Simulation summary

- slab model of the monoclinic HfO<sub>2</sub> (-111) surface (P21/c, free-standing, 6 cation layers), clean film with 1 Be on the Hf sublattice and 1 O vacancy per cell (A = 44 Å²), Be in the second-outermost cation layer: r2SCAN+rVV10 (remark: not checked against measurements; includes a move of the O vacancy to the surface) mean change on doping in the bond vectors of cation layer 1 (counted from the face near the dopants) 0.90 Å, mean change on doping in the bond vectors of cation layer 2 (counted from the face near the dopants) 0.52 Å, mean change on doping in the bond vectors of cation layer 3 (counted from the face near the dopants) 0.13 Å, mean change on doping in the bond vectors of cation layer 4 (counted from the face near the dopants) 0.05 Å, mean change on doping in the bond vectors of cation layer 5 (counted from the face near the dopants) 0.02 Å, mean change on doping in the bond vectors of cation layer 6 (counted from the face near the dopants) 0.01 Å
- a free-standing (0001) film of 7 cation layers cut from wurtzite (P63mc) AlN, 2×2 cell, with 3 × (OH⁻ added on the positive face and H⁺ added on the negative face), doped with 1 In for Al per 33 Å² cell, dopants in the outermost cation layer at the polarization's positive face: r2SCAN+rVV10 (remark: not checked against measurements) mean change on doping in the bond vectors of cation layer 1 (counted from the polarization's positive face) 0.16 Å, mean change on doping in the bond vectors of cation layer 2 (counted from the polarization's positive face) 0.02 Å, mean change on doping in the bond vectors of cation layer 3 (counted from the polarization's positive face) 0.00 Å, mean change on doping in the bond vectors of cation layer 4 (counted from the polarization's positive face) 0.00 Å, mean change on doping in the bond vectors of cation layer 5 (counted from the polarization's positive face) 0.00 Å, mean change on doping in the bond vectors of cation layer 6 (counted from the polarization's positive face) 0.00 Å